1. intermetallic NiW (R$\bar{3}$m, rhombohedral): PBEsol density of states within about 0.2 eV of the Fermi level 1.084 states/eV per atom, mean Fermi velocity 4.297 10⁵ m/s
2. A15 V3Ga (Pm-3n): PBE net magnetic moment 0.17 μB per atom